DFT results

Fe3 Sn1, (0001)-oriented slab, about 8 Å thick, with Si for the outermost Sn by PBEsol => mean nearest-neighbor separation 2.462 angstrom, geometric thickness (center to center of the outermost atoms) 6.143 angstrom, nearest-neighbour separation between a substitutional atom and the host film 2.522 angstrom
ilmenite-type manganese metastannate, neutral O self-interstitial, 40-atom cell by PBE => maximum local spin moment 4.445 μ_B